{"compound": "ζ-V4C3", "system": "(10-11) surface, t_film = 5.0 Å", "method": "r²SCAN", "surface energy σ [J/m2]": 3.56}
{"compound": "Zn6S5Se", "space_group": "C222", "method": "GGA-PBEsol", "bulk modulus B [GPa]": 76}
{"compound": "PdAg3", "space_group": "Pmmn", "method": "optB86b-vdW", "electronic density of states near the Fermi level (within about 0.2 eV) [states/eV per atom]": 0.261}
{"compound": "Ge6S3SeTe2", "space_group": "Pm", "system": "V_S[0] defect (site 3 of 3), supercell of 24 atoms", "method": "GGA-PBEsol", "mean radial displacement of the defect's first coordination shell (positive outward) [Å]": -0.138, "displacement d_max of the most displaced host atom [Å]": 0.609}
{"compound": "HfSeHBr", "system": "V_Se[0] defect in a sheet, 36 atoms per supercell, pure elements as reference", "method": "PET-OMat-S (machine-learned potential)", "energy of formation [eV]": 2.89}
{"compound": "CuInSeS", "space_group": "Cc", "method": "GGA-PBEsol", "Hill-averaged shear modulus G_H [GPa]": 24.69, "Hill-averaged Young's modulus [GPa]": 66.20, "highest zone-center phonon frequency of the computed cell [cm-1]": 306.7, "mixing enthalpy with respect to I-42d CuInSe2 and I-42d CuInS2 [meV atom⁻¹]": 1.430, "isotropic Poisson ratio (VRH)": 0.341, "isotropic aggregate V_P [km s⁻¹]": 4.358}
{"compound": "Pd2CuIn4", "space_group": "R-3m", "system": "(10-11) surface, t_film = 3.6 Å", "method": "HSE", "remark": "doubtful", "electronic density of states near the Fermi level (within about 0.2 eV) [states/eV per atom]": 0.415}
{"compound": "FeCo4Ni8", "space_group": "C2/m", "method": "BEEF-vdW", "electronic density of states near the Fermi level (within about 0.4 eV) [states/eV per atom]": 1.101, "spin polarisation of the electronic states near the Fermi level [%]": -67.82, "maximum spin magnetic moment on a single atom [Bohr magnetons]": 2.654}
{"compound": "Hf2N", "space_group": "Pnnm", "system": "(010) surface, t_film = 5.4 Å", "method": "PET-OMat-S (machine-learned potential)", "surface energy σ [J/m2]": 2.01}
{"compound": "Cr2Co5Ir", "space_group": "I4/mmm", "method": "HISS", "remark": "doubtful: the cell isn't fully relaxed", "theoretical bandgap [eV]": 0.00}
{"compound": "In6AlSb7", "space_group": "P1", "system": "V_In[0] defect (site 4 of 6), 28 atoms per supercell, pure elements as reference", "method": "HSE", "remark": "doubtful: it includes the strain energy of another functional's geometry", "energy of formation [eV]": 3.08}
{"compound": "NbCo2Ni2Ag", "space_group": "Imm2", "method": "PBEsol+DMFT", "largest long-lived d-shell local moment in the paramagnetic state [Bohr magnetons]": 0.394, "largest instantaneous d-shell moment m_inst [Bohr magnetons]": 1.761, "quasiparticle mass enhancement": 1.624}